Calculated properties

| Crystal | Symmetry | Method | Result | lab value |
|---|---|---|---|---|
| CsCrF₃ | I4/mcm, no. 140 | r2SCAN+U | largest sphere-integrated spin magnetic moment 3.07 μ_B; E(best non-AM order) − E(best AM order) -20 meV per magnetic atom | - |
| Ta₂Co₃Ge | P6₃/mmc, no. 194 | r²SCAN | largest sphere-integrated spin magnetic moment 1.05 μ_B; E(best non-AM order) − E(best AM order) -6.3 meV per magnetic atom | - |
| Mn₂Pd₈Zn | C2/m, no. 12 | r²SCAN | largest sphere-integrated spin magnetic moment 4.13 μ_B | - |
| YCo6P4 | P-6m2 | r²SCAN | largest sphere-integrated spin magnetic moment 0.78 μ_B | - |
| CrHPO₃·2H₂O | P2₁2₁2₁, no. 19 | r2SCAN+U | largest sphere-integrated spin magnetic moment 3.11 μ_B; mean spin splitting ⟨ΔE_s⟩ of the filled bands (topmost 1 eV) 0.001 eV; mean spin-splitting energy over the first 1 eV of the unoccupied bands 0.006 eV; E(best non-AM order) − E(best AM order) 0.2 meV per magnetic atom | - |
| Zr₂Cr₂Ge₂C | C2/m, no. 12 | r²SCAN | largest sphere-integrated spin magnetic moment 1.72 μ_B | - |
| K₂MnSnBr₆ | R-3, no. 148 | r2SCAN+U+rVV10 | largest sphere-integrated spin magnetic moment 4.54 μ_B | - |
| Y₃Fe₂Ni₇ | R-3m, no. 166 | r²SCAN | largest sphere-integrated spin magnetic moment 2.91 μ_B | - |
| RbRhF₆ | R-3, no. 148 | r²SCAN | largest sphere-integrated spin magnetic moment 1.01 μ_B | - |
| ZrFeNiSi₂ | I-4m2, no. 119 | r²SCAN | largest sphere-integrated spin magnetic moment 1.34 μ_B | - |
| ordered Cs₁.₅K₀.₅NO₃ | P-3m1, no. 164 | r²SCAN | largest sphere-integrated spin magnetic moment 0.27 μ_B | - |
| RbLaMnWO₆ | P2₁, no. 4 | r2SCAN+U | largest sphere-integrated spin magnetic moment 4.20 μ_B; E(best non-AM order) − E(best AM order) -1.5 meV per magnetic atom | - |
| KIn₂WF₈ | C2/m, no. 12 | r2SCAN+U | largest sphere-integrated spin magnetic moment 0.92 μ_B | - |
| Sc₆Co₂Ir | Immm, no. 71 | r²SCAN | largest sphere-integrated spin magnetic moment 0.76 μ_B | - |
| Cu₃OF₅ | P-1, no. 2 | r²SCAN | largest sphere-integrated spin magnetic moment 0.97 μ_B | - |
| NaSr3RuO6 | R-3c | r²SCAN | largest sphere-integrated spin magnetic moment 1.58 μ_B; mean spin splitting ⟨ΔE_s⟩ of the filled bands (topmost 1 eV) 0.009 eV; mean spin-splitting energy over the first 1 eV of the unoccupied bands 0.006 eV; E(best non-AM order) − E(best AM order) 8.5 meV per magnetic atom | - |
| CuPdO2 | Pmmm | r2SCAN+U | largest sphere-integrated spin magnetic moment 0.57 μ_B | - |
| Sr₂La₂Mn₄O₁₁ | I4/mmm, no. 139 | r2SCAN+U | largest sphere-integrated spin magnetic moment 3.26 μ_B | - |
| Sr₂Ni(BO₃)₂ | C2/m, no. 12 | r2SCAN+U | largest sphere-integrated spin magnetic moment 1.73 μ_B | - |
| Nb₅W₄Fe | P4/mmm, no. 123 | r²SCAN | largest sphere-integrated spin magnetic moment 2.10 μ_B | - |
| ilmenite-type MnSnO3 | R-3 | r2SCAN+U | largest sphere-integrated spin magnetic moment 4.21 μ_B | - |
| YFeSi | Pnma | r²SCAN | largest sphere-integrated spin magnetic moment 2.63 μ_B; E(best non-AM order) − E(best AM order) -30 meV per magnetic atom | - |
| Rb₂Ce₂ZrSe₆ | C2/m, no. 12 | r2SCAN+rVV10 | largest sphere-integrated spin magnetic moment 1.01 μ_B | - |
| K2IrF6 | P-3m1 | r²SCAN | largest sphere-integrated spin magnetic moment 0.52 μ_B | - |
| Ni₂GeO₄ | Fd-3m, no. 227 | r2SCAN+U | largest sphere-integrated spin magnetic moment 1.70 μ_B; E(best non-AM order) − E(best AM order) -12 meV per magnetic atom | ordered moment = 2.2 μB (spinel, for Ni, neutron diffraction) |
| Cs₃NaPu₂Cl₉ | P-3m1, no. 164 | r2SCAN+U | largest sphere-integrated spin magnetic moment 5.07 μ_B | - |
| GaIrO₄ | P2₁/c, no. 14 | r²SCAN | largest sphere-integrated spin magnetic moment 0.50 μ_B; E(best non-AM order) − E(best AM order) -6.6 meV per magnetic atom | - |
| Li₃CoMn₂O₆ | C2, no. 5 | r2SCAN+U | largest sphere-integrated spin magnetic moment 3.34 μ_B | - |
| SrLa2IrO6 | P21/c | r²SCAN | largest sphere-integrated spin magnetic moment 0.49 μ_B; E(best non-AM order) − E(best AM order) -2.4 meV per magnetic atom | - |
| Ba2MnSnO6 | Fm-3m | r2SCAN+U | largest sphere-integrated spin magnetic moment 2.66 μ_B | - |
| La3YCu2O8 | P4mm | r2SCAN+U | largest sphere-integrated spin magnetic moment 0.57 μ_B | - |
| Fe-1212 (Sr₂YCu₂FeO₇) | Ima2, no. 46 | r2SCAN+U | largest sphere-integrated spin magnetic moment 3.69 μ_B; mean spin splitting ⟨ΔE_s⟩ of the filled bands (topmost 1 eV) 0.014 eV; mean spin-splitting energy over the first 1 eV of the unoccupied bands 0.002 eV; E(best non-AM order) − E(best AM order) 2.8 meV per magnetic atom | - |